## FeSi-type RuSi (P213), (100) surface, ending in Ru over Si
r2SCAN results
outward shift δz of outer Ru atoms with respect to mid-slab: -0.20 Å